Simulation summary

TiGeO₄ (space group Cmmm, no. 65), (010) surface plane, O-terminated, with TiGeO₂ beneath
functional: DFT-r2SCAN
position of filled surface states above the valence band edge: 0.19 eV
isotropic part of the surface stress tensor (positive for tension): 1.2 N/m

ordered Sb₂Se₂.₆₂₅S₀.₃₇₅ (space group P1̄, no. 2), (1̄12) surface plane, Se₃S-terminated, with Sb₈Se₆ beneath
functional: r2SCAN+rVV10
position of filled surface states above the valence band edge: 0.12 eV
E_CBM − ESS (lowest unoccupied surface state): 0.14 eV
isotropic part of the surface stress tensor (positive for tension): 0.1 N/m

ordered SnSe₁.₅S₀.₅ (space group P1̄, no. 2), (101̄) surface plane, terminated by Se (out of Sn₂Se₃), with S, Sn₂Se₂ (out of Sn₂Se₃) and Sn₂Se₃ beneath
functional: r2SCAN+rVV10
position of filled surface states above the valence band edge: 0.11 eV
isotropic part of the surface stress tensor (positive for tension): 0.5 N/m

V₃Ba₅O₁₂F apatite, (0001) surface plane, terminated by half a plane of Ba, with 3 O beneath
functional: DFT-r2SCAN
position of filled surface states above the valence band edge: 0.16 eV
isotropic part of the surface stress tensor (positive for tension): 0.2 N/m